Calculated properties

Compound	System	Theory	Remark	Result
gaseous Ir(OAc)	name: (acetato)iridium	binary-encounter-Bethe (BEB) theory on Hartree-Fock orbitals with an ωB97M-V threshold	not checked against measurements; its ionization threshold is unsure; a ground state's spin is unsure	total electron-impact ionization cross section at 10 eV 0.366 Å²; total electron-impact ionization cross section at 12 eV 1.03 Å²; total electron-impact ionization cross section at 15 eV 2.43 Å²
gaseous Hf(SMe)4	name: tetrakis(methanethiolato)hafnium	binary-encounter-Bethe (BEB) theory on G0W0 levels//ωB97X-D3(BJ)	not checked against measurements	total electron-impact ionization cross section at 10 eV 0.645 Å²; total electron-impact ionization cross section at 12 eV 3.34 Å²; total electron-impact ionization cross section at 15 eV 7.94 Å²; total electron-impact ionization cross section at 20 eV 16.0 Å²; total electron-impact ionization cross section at 30 eV 26.4 Å²; total electron-impact ionization cross section at 50 eV 33.4 Å²
gaseous IrMeCl	name: chloro(methyl)iridium	binary-encounter-Bethe (BEB) theory on G0W0 levels//ωB97X-D3(BJ)	not checked against measurements; a ground state's spin is unsure	total electron-impact ionization cross section at 10 eV 0.339 Å²; total electron-impact ionization cross section at 12 eV 1.24 Å²; total electron-impact ionization cross section at 15 eV 3.24 Å²; total electron-impact ionization cross section at 20 eV 6.52 Å²; total electron-impact ionization cross section at 30 eV 10.6 Å²; total electron-impact ionization cross section at 50 eV 13.7 Å²
gaseous PH2(NEtMe)	name: (ethylmethylamino)phosphine	binary-encounter-Bethe (BEB) theory on G0W0 levels//ωB97X-D3(BJ)	not checked against measurements	total electron-impact ionization cross section at 10 eV 0.232 Å²; total electron-impact ionization cross section at 12 eV 0.917 Å²; total electron-impact ionization cross section at 15 eV 2.49 Å²; total electron-impact ionization cross section at 20 eV 6.07 Å²; total electron-impact ionization cross section at 30 eV 11.2 Å²; total electron-impact ionization cross section at 50 eV 15.2 Å²
gaseous AlCl2(NHtBu)	name: (tert-butylamido)dichloroaluminium	binary-encounter-Bethe (BEB) theory on G0W0 levels//ωB97X-D3(BJ)	not checked against measurements	total electron-impact ionization cross section at 10 eV 0.0582 Å²; total electron-impact ionization cross section at 12 eV 0.366 Å²; total electron-impact ionization cross section at 15 eV 2.80 Å²; total electron-impact ionization cross section at 20 eV 8.33 Å²; total electron-impact ionization cross section at 30 eV 16.0 Å²; total electron-impact ionization cross section at 50 eV 22.1 Å²
gaseous Zr(OiPr)4	name: tetraisopropoxozirconium	binary-encounter-Bethe (BEB) theory on G0W0 levels//ωB97X-D3(BJ)	not checked against measurements	total electron-impact ionization cross section at 10 eV 0.116 Å²; total electron-impact ionization cross section at 12 eV 1.46 Å²; total electron-impact ionization cross section at 15 eV 5.81 Å²; total electron-impact ionization cross section at 20 eV 16.3 Å²; total electron-impact ionization cross section at 30 eV 31.5 Å²; total electron-impact ionization cross section at 50 eV 44.4 Å²
gaseous CoCl2(NH3)	name: amminedichlorocobalt	binary-encounter-Bethe (BEB) theory on Hartree-Fock orbitals with an ωB97M-V threshold	not checked against measurements	total electron-impact ionization cross section at 10 eV 0.0208 Å²; total electron-impact ionization cross section at 12 eV 0.318 Å²
gaseous MoF2Cl2	name: dichlorodifluoromolybdenum	binary-encounter-Bethe (BEB) theory on G0W0 levels//ωB97X-D3(BJ)	not checked against measurements	total electron-impact ionization cross section at 10 eV 0.0348 Å²; total electron-impact ionization cross section at 12 eV 0.232 Å²; total electron-impact ionization cross section at 15 eV 1.32 Å²; total electron-impact ionization cross section at 20 eV 4.21 Å²; total electron-impact ionization cross section at 30 eV 8.43 Å²; total electron-impact ionization cross section at 50 eV 12.1 Å²
gaseous In(NCO)2	name: bis(isocyanato)indium	binary-encounter-Bethe (BEB) theory on G0W0 levels//ωB97X-D3(BJ)	not checked against measurements	total electron-impact ionization cross section at 10 eV 0.0515 Å²; total electron-impact ionization cross section at 12 eV 0.404 Å²; total electron-impact ionization cross section at 15 eV 1.50 Å²; total electron-impact ionization cross section at 20 eV 3.96 Å²; total electron-impact ionization cross section at 30 eV 7.87 Å²; total electron-impact ionization cross section at 50 eV 11.8 Å²
gaseous WCl5(thf)	name: pentachloro(tetrahydrofuran)tungsten	binary-encounter-Bethe (BEB) theory on Hartree-Fock orbitals with an ωB97M-V threshold	not checked against measurements; its ionization threshold is unsure	total electron-impact ionization cross section at 10 eV 0.151 Å²; total electron-impact ionization cross section at 12 eV 0.416 Å²; total electron-impact ionization cross section at 15 eV 2.97 Å²; total electron-impact ionization cross section at 20 eV 9.64 Å²; total electron-impact ionization cross section at 30 eV 19.3 Å²; total electron-impact ionization cross section at 50 eV 27.7 Å²
gaseous V(SH)4	name: tetrakis(sulfanyl)vanadium	binary-encounter-Bethe (BEB) theory on G0W0 levels//ωB97X-D3(BJ)	not checked against measurements	total electron-impact ionization cross section at 10 eV 0.133 Å²; total electron-impact ionization cross section at 12 eV 1.53 Å²; total electron-impact ionization cross section at 15 eV 4.73 Å²; total electron-impact ionization cross section at 20 eV 9.79 Å²; total electron-impact ionization cross section at 30 eV 16.1 Å²; total electron-impact ionization cross section at 50 eV 20.4 Å²
gaseous NHBr2	name: dibromoamine	binary-encounter-Bethe (BEB) theory on G0W0 levels//ωB97X-D3(BJ)	not checked against measurements	total electron-impact ionization cross section at 10 eV 0.00557 Å²; total electron-impact ionization cross section at 12 eV 0.577 Å²; total electron-impact ionization cross section at 15 eV 2.17 Å²; total electron-impact ionization cross section at 20 eV 4.77 Å²; total electron-impact ionization cross section at 30 eV 8.03 Å²; total electron-impact ionization cross section at 50 eV 10.4 Å²
gaseous AlCl2(StBu)	name: (tert-butanethiolato)dichloroaluminium	binary-encounter-Bethe (BEB) theory on G0W0 levels//ωB97X-D3(BJ)	not checked against measurements	total electron-impact ionization cross section at 10 eV 0.0575 Å²; total electron-impact ionization cross section at 12 eV 0.651 Å²; total electron-impact ionization cross section at 15 eV 3.49 Å²; total electron-impact ionization cross section at 20 eV 9.51 Å²; total electron-impact ionization cross section at 30 eV 17.7 Å²; total electron-impact ionization cross section at 50 eV 23.8 Å²
gaseous TeH(NEt2)	name: (diethylamido)hydridotellurium	binary-encounter-Bethe (BEB) theory on Hartree-Fock orbitals with an ωB97M-V threshold	not checked against measurements	total electron-impact ionization cross section at 10 eV 0.629 Å²; total electron-impact ionization cross section at 12 eV 1.58 Å²; total electron-impact ionization cross section at 15 eV 3.47 Å²; total electron-impact ionization cross section at 20 eV 7.44 Å²; total electron-impact ionization cross section at 30 eV 13.1 Å²; total electron-impact ionization cross section at 50 eV 17.5 Å²
gaseous AsH2Br	name: bromoarsine	binary-encounter-Bethe (BEB) theory on G0W0 levels//ωB97X-D3(BJ)	not checked against measurements	total electron-impact ionization cross section at 10 eV 0.00104 Å²; total electron-impact ionization cross section at 12 eV 0.609 Å²; total electron-impact ionization cross section at 15 eV 2.22 Å²; total electron-impact ionization cross section at 20 eV 4.66 Å²; total electron-impact ionization cross section at 30 eV 7.59 Å²; total electron-impact ionization cross section at 50 eV 9.33 Å²
gaseous SiMe3(StBu)	name: (tert-butanethiolato)trimethylsilane	binary-encounter-Bethe (BEB) theory on G0W0 levels//ωB97X-D3(BJ)	not checked against measurements	total electron-impact ionization cross section at 10 eV 0.311 Å²; total electron-impact ionization cross section at 12 eV 1.37 Å²; total electron-impact ionization cross section at 15 eV 4.45 Å²; total electron-impact ionization cross section at 20 eV 11.4 Å²; total electron-impact ionization cross section at 30 eV 21.1 Å²; total electron-impact ionization cross section at 50 eV 28.2 Å²
gaseous As(vinyl)	name: vinylarsenic	binary-encounter-Bethe (BEB) theory on G0W0 levels//ωB97X-D3(BJ)	not checked against measurements	total electron-impact ionization cross section at 10 eV 0.357 Å²; total electron-impact ionization cross section at 12 eV 1.12 Å²; total electron-impact ionization cross section at 15 eV 2.51 Å²; total electron-impact ionization cross section at 20 eV 4.66 Å²; total electron-impact ionization cross section at 30 eV 7.53 Å²; total electron-impact ionization cross section at 50 eV 9.40 Å²
gaseous ReOCl3	name: trichlorooxorhenium	binary-encounter-Bethe (BEB) theory on G0W0 levels//ωB97X-D3(BJ)	not checked against measurements	total electron-impact ionization cross section at 10 eV 0.0913 Å²; total electron-impact ionization cross section at 12 eV 0.355 Å²; total electron-impact ionization cross section at 15 eV 1.96 Å²; total electron-impact ionization cross section at 20 eV 5.90 Å²; total electron-impact ionization cross section at 30 eV 11.1 Å²; total electron-impact ionization cross section at 50 eV 15.3 Å²
gaseous CuS	name: copper monosulfide	binary-encounter-Bethe (BEB) theory on G0W0 levels//ωB97X-D3(BJ)	not checked against measurements	total electron-impact ionization cross section at 10 eV 0.233 Å²; total electron-impact ionization cross section at 12 eV 0.852 Å²; total electron-impact ionization cross section at 15 eV 1.92 Å²; total electron-impact ionization cross section at 20 eV 3.34 Å²; total electron-impact ionization cross section at 30 eV 5.32 Å²; total electron-impact ionization cross section at 50 eV 6.98 Å²
gaseous La(NH2)(OiPr)2	name: amidodiisopropoxolanthanum	binary-encounter-Bethe (BEB) theory on G0W0 levels//ωB97X-D3(BJ)	not checked against measurements	total electron-impact ionization cross section at 10 eV 0.541 Å²; total electron-impact ionization cross section at 12 eV 1.87 Å²; total electron-impact ionization cross section at 15 eV 5.20 Å²; total electron-impact ionization cross section at 20 eV 11.9 Å²; total electron-impact ionization cross section at 30 eV 21.4 Å²; total electron-impact ionization cross section at 50 eV 29.4 Å²
gaseous MoSF3	name: trifluorosulfidomolybdenum	binary-encounter-Bethe (BEB) theory on G0W0 levels//ωB97X-D3(BJ)	not checked against measurements	total electron-impact ionization cross section at 10 eV 0.0572 Å²; total electron-impact ionization cross section at 12 eV 0.270 Å²; total electron-impact ionization cross section at 15 eV 1.16 Å²; total electron-impact ionization cross section at 20 eV 3.27 Å²; total electron-impact ionization cross section at 30 eV 6.77 Å²; total electron-impact ionization cross section at 50 eV 9.93 Å²
gaseous AlBr	name: aluminium monobromide	binary-encounter-Bethe (BEB) theory on G0W0 levels//ωB97X-D3(BJ)	not checked against measurements	total electron-impact ionization cross section at 10 eV 0.227 Å²; total electron-impact ionization cross section at 12 eV 1.09 Å²; total electron-impact ionization cross section at 15 eV 2.78 Å²; total electron-impact ionization cross section at 20 eV 4.99 Å²; total electron-impact ionization cross section at 30 eV 7.24 Å²; total electron-impact ionization cross section at 50 eV 8.30 Å²
gaseous MgPh2	name: diphenylmagnesium	binary-encounter-Bethe (BEB) theory on Hartree-Fock orbitals with an ωB97M-V threshold	not checked against measurements	total electron-impact ionization cross section at 10 eV 1.20 Å²; total electron-impact ionization cross section at 12 eV 3.26 Å²; total electron-impact ionization cross section at 15 eV 6.60 Å²; total electron-impact ionization cross section at 20 eV 12.6 Å²; total electron-impact ionization cross section at 30 eV 21.1 Å²; total electron-impact ionization cross section at 50 eV 27.9 Å²
gaseous InCl2(OPh)	name: dichloro(phenoxo)indium	binary-encounter-Bethe (BEB) theory on G0W0 levels//ωB97X-D3(BJ)	not checked against measurements	total electron-impact ionization cross section at 10 eV 0.345 Å²; total electron-impact ionization cross section at 12 eV 1.08 Å²; total electron-impact ionization cross section at 15 eV 4.01 Å²; total electron-impact ionization cross section at 20 eV 9.62 Å²; total electron-impact ionization cross section at 30 eV 17.5 Å²; total electron-impact ionization cross section at 50 eV 24.2 Å²